Calculated properties

When GaCu2Ni3 (#164) is calculated with BEEF-vdW, the density of electronic states g(E) within roughly 0.4 eV on either side of the Fermi level is 0.475 states/eV per atom.
When a neutral native bismuth interstitial (Bi(i)) in Bi2Sn2Ca (#63) (30-atom supercell) is calculated with MS-B86bl, the density of electronic states g(E) within roughly 0.4 eV on either side of the Fermi level is 0.489 states/eV per atom.
We ran r2SCAN on a (100)-oriented Hg5S2Se2Te surface (#119) (4.3 Å thick film) and found that its surface energy is 0.2 J/m².
We ran r2SCAN on a 2D form of Mg2SeI2 and found that its valence band maximum below the vacuum level is 6.5 eV.
We ran r2SCAN on a neutral scandium-on-rhodium antisite (Sc(Rh)) (14-fold site) in Rh5VSc2B2 (#127) (40-atom supercell) (remark: doubtful: a label or description may not fit the structure that was computed) and found that its mean radial displacement of the defect's first coordination shell (positive outward) is 0.073 Å.
We ran PBEsol on a vanadium dopant on a titanium site in IrTi3Zr2 (#166) (1 out of 12) and found that its density of electronic states g(E) within roughly 0.4 eV on either side of the Fermi level is 1.116 states/eV per atom.
We ran WC on La2RuPd (Fm-3m) and found that its density of electronic states g(E) within roughly 0.4 eV on either side of the Fermi level is 0.604 states/eV per atom.
When a (110)-oriented Mn2TiSb surface (#225) (6.4 Å thick film) is calculated with PBEsol (remark: doubtful), the density of electronic states g(E) within roughly 0.2 eV on either side of the Fermi level is 0.840 states/eV per atom, the spin polarization around the Fermi energy is -40.17 % and the largest atomic spin magnetic moment is 2.413 Bohr magnetons.
We ran r2SCAN on the (010) surface of Ca2MnO4 (Pbam) (4.6 Å film) and found that its valence band maximum below the vacuum level is 4.3 eV.
When a (100)-oriented Zn3CuSr surface (#63) (6.0 Å thick film) is calculated with PBEsol, the vacuum work function is 3.5 eV.
When a (11-20)-oriented In3Se surface (#166) (9.8 Å thick film) is calculated with LDA (remark: doubtful: it includes the strain energy of another functional's geometry), the surface energy is 0.5 J/m².
When a bismuth dopant on a germanium site (Bi(Ge)) in tantalum digermanide (#153) (1 out of 18) is calculated with HSE03, the density of electronic states g(E) within roughly 0.4 eV on either side of the Fermi level is 0.277 states/eV per atom.
We ran r2SCAN on a (10-11)-oriented AuRh2Y4 surface (#166) (12.4 Å thick film) and found that its vacuum work function is 3.0 eV.
We ran r2SCAN on a (001)-oriented FeCa2N2 surface (#12) (5.6 Å thick film) (remark: not the ground state) and found that its magnetic moment per atom is 0.6 μB/atom.
We ran PBEsol on Mn substituting for Zn in Cu2ZnSnS4 (I-4) (1 in 4) and found that its ΔE_sub is 0.6 eV.
We ran r2SCAN on Mo8Ta3 (#12) and found that its E_form is -0.1 eV per atom.
We ran BEEF-vdW on Hg substituting for Cd in PrNi4Cd (F-43m) (1 in 4) (remark: doubtful: it includes the strain energy of another functional's geometry) and found that its ΔE_sub is 0.5 eV.
We ran SOGGA on Sb substituting for S in Pt4SSe6Te (P1) (1 in 4) (remark: doubtful: it includes the strain energy of another functional's geometry) and found that its ΔE_sub is 0.0 eV.
We ran r2SCAN on Ga2Au2YBa7 (#8) (middle dopant–dopant configuration) and found that its density of electronic states g(E) within roughly 0.4 eV on either side of the Fermi level is 0.874 states/eV per atom and its pair interaction energy (negative = attractive) is 0.193 eV.
When a neutral missing fluorine atom (v(F)) in AuRbF6 (#148) (24-atom supercell) is calculated with r2SCAN, the net μ_spin per cell is 1 Bohr magnetons and the largest atomic spin magnetic moment is 0.426 Bohr magnetons.
When a neutral missing ruthenium atom (v(Ru)) in Ru2PrGe2 (#139) (25-atom supercell) is calculated with EV93, the density of electronic states g(E) within roughly 0.4 eV on either side of the Fermi level is 1.191 states/eV per atom, the spin polarization around the Fermi energy is 52.78 %, the net μ_spin per cell is 11.27 Bohr magnetons and the largest atomic spin magnetic moment is 2.015 Bohr magnetons.
When a (100)-oriented NiCoCaSi2 surface (#119) (3.9 Å thick film) is calculated with HSE06 (remark: doubtful: it includes the strain energy of another functional's geometry), the surface energy is 1.6 J/m².
We ran rVV10 on N substituting for S (site 4 of 4) in ZrMoS4 (P-3m1) (1 in 32) and found that its ΔE_sub is 2.1 eV.
When Mo2WSe4Te2 (#8) is calculated with N12-SX, the computed band gap is 1.3 eV.